Simulation summary

When Ti substituting for V in Rb2CuVS4 (space group Fddd) (1 in 4) is calculated with r2SCAN+rVV10, the net μ_spin per cell is 0.983 μB and the max. atomic spin moment ms is 0.152 μB.

We ran rMS-RPBEl on the neutral oxygen vacancy (site 1 of 3) in BaNbP2O8 (space group C2/m) (relative to the pure elements, supercell of 36 atoms) (remark: doubtful: it includes the strain energy of another functional's geometry) and found that its defect formation enthalpy ΔHf is 3.86 eV.

We ran LDA on Ga5AlN5As (space group Cm) and found that its N(E) within ~0.4 eV of EF is 0.042 states/eV per atom.

We ran HISS on MgMnHfSe4 (space group Imma) and found that its max. atomic spin moment ms is 4.568 μB.

We ran HSE06 on Ge2Bi2S5 (space group P-3m1) and found that its CBM effective mass is 0.23 mₑ.

We ran r2SCAN on MgSc2TaN4 (space group P2/m) and found that its N(E) within ~0.4 eV of EF is 0.151 states/eV per atom.

When Ti2CoNiGe2 (space group Pmc21) is calculated with HSE06, the ΔHf is -0.58 eV atom⁻¹.

When the (001) surface of HfVO4 (space group Pmmm) (10.0 Å film) is calculated with r2SCAN, the work function is 7.42 eV.

We ran HSEsol on the (001) face of Co2PtNi2 (space group C2/m) (film thickness 4.0 Å) and found that its computed band gap Eg is 0.00 eV.

We ran HSE06 on the (001) face of tolovkite (IrSbS) (space group P213) (film thickness 9.0 Å) and found that its computed minimum vertical band gap is 0.952 eV.

When the neutral sodium vacancy (4-fold site) in Na2HOBr (space group P21/m) (supercell size: 30 atoms) is calculated with DD-RSH-CAM (remark: doubtful), the net μ_spin per cell is 1 μB.

When the (001) surface of perovskite SrIrO3 (space group Pnma) (11.0 Å film) is calculated with r2SCAN, the EA is 5.02 eV.

When a neutral arsenic self-interstitial in MgAs2O6 (space group P-31m) (relative to the pure elements, supercell of 27 atoms) is calculated with HSE06 (remark: doubtful: it includes the strain energy of another functional's geometry), the defect formation enthalpy ΔHf is 7.17 eV.

We ran HSEsol on the (100) surface of Ca2LaIr (space group Pnma) (3.8 Å film) and found that its work function is 2.65 eV.

We ran r2SCAN on HgSn3SbAs (space group P21/m) and found that its a is 8.789 Å, its cell parameter along the b axis is 4.115 Å, its c-axis lattice parameter is 8.949 Å, its ρ_calc is 7.739 g/cm³, its mean nearest-neighbour distance is 2.898 Å and its angle between the a and c axes of the conventional cell is 92.77 degrees.

We ran PBEsol on As substituting for Te (4-fold site) in Cd3Hg3Se2Te4 (space group P1) (1 in 8) and found that its a is 4.331 Å, its cell parameter along the b axis is 7.666 Å, its c-axis lattice parameter is 10.88 Å, its mean dopant–neighbour distance over the 4 closest atoms is 2.641 Å and its relative change in volume per atom is -1.850 %.